Calculated properties

DFT-r2SCAN predicts that In4Au3Pd4 (space group #71) has a reflectance (450 nm) of 52 %, a reflectance (550 nm) of 62 %, a reflectance (633 nm) of 67 % and a reflectance (650 nm) of 68 %.
DFT-r2SCAN gives InPdRuSc (space group #216) a reflectance (450 nm) of 46 %, a reflectance (550 nm) of 48 %, a reflectance (633 nm) of 46 % and a reflectance (650 nm) of 48 %.
DFT-r2SCAN gives AgPt12Sb3 (space group #123) a reflectance (450 nm) of 62 %, a reflectance (550 nm) of 61 %, a reflectance (633 nm) of 60 % and a reflectance (650 nm) of 60 %.
DFT-r2SCAN predicts that Ni3Zr4As8 (space group #115) has a reflectance (450 nm) of 54 %, a reflectance (550 nm) of 54 %, a reflectance (633 nm) of 59 % and a reflectance (650 nm) of 59 %.
DFT-r2SCAN predicts that RhRuMg2As2 (space group #72) has a reflectance (450 nm) of 37 %, a reflectance (550 nm) of 37 %, a reflectance (633 nm) of 36 % and a reflectance (650 nm) of 37 %.
DFT-r2SCAN gives AuPd3La4 (space group #25) a reflectance (450 nm) of 41 %, a reflectance (550 nm) of 49 %, a reflectance (633 nm) of 49 % and a reflectance (650 nm) of 50 %.
DFT-r2SCAN gives NiZrHf (space group #69) a reflectance (450 nm) of 54 %, a reflectance (550 nm) of 59 %, a reflectance (633 nm) of 64 % and a reflectance (650 nm) of 65 %.
DFT-r2SCAN gives Ga3Ni5 (space group #55) a reflectance (450 nm) of 48 %, a reflectance (550 nm) of 58 %, a reflectance (633 nm) of 64 % and a reflectance (650 nm) of 65 %.
r²SCAN+rVV10 gives Sn2SbSe3 (space group #71) a reflectance (450 nm) of 70 %, a reflectance (550 nm) of 71 %, a reflectance (633 nm) of 65 % and a reflectance (650 nm) of 64 %.
DFT-r2SCAN gives ZrNiPtAl (space group F-43m) a reflectance (450 nm) of 41 %, a reflectance (550 nm) of 47 %, a reflectance (633 nm) of 42 % and a reflectance (650 nm) of 40 %.
DFT-r2SCAN gives In4IrRhLa2 (space group #38) a reflectance (450 nm) of 51 %, a reflectance (550 nm) of 50 %, a reflectance (633 nm) of 51 % and a reflectance (650 nm) of 51 %.
DFT-r2SCAN predicts that Al2PtPd5 (space group #55) has a reflectance (450 nm) of 59 %, a reflectance (550 nm) of 65 %, a reflectance (633 nm) of 61 % and a reflectance (650 nm) of 60 %.
DFT-r2SCAN gives PtPd3Ba2Sb4 (space group #115) a reflectance (450 nm) of 33 %, a reflectance (550 nm) of 38 %, a reflectance (633 nm) of 50 % and a reflectance (650 nm) of 51 %.
DFT-r2SCAN predicts that Ru2SrGe2 (space group #139) has a reflectance (450 nm) of 40 %, a reflectance (550 nm) of 41 %, a reflectance (633 nm) of 40 % and a reflectance (650 nm) of 41 %.
DFT-r2SCAN gives Y2NiPd (space group Pmc21) a reflectance (450 nm) of 50 %, a reflectance (550 nm) of 54 %, a reflectance (633 nm) of 55 % and a reflectance (650 nm) of 55 %.
DFT-r2SCAN predicts that RuMnTi2 (space group #225) has a reflectance (450 nm) of 53 %, a reflectance (550 nm) of 53 %, a reflectance (633 nm) of 52 % and a reflectance (650 nm) of 52 %.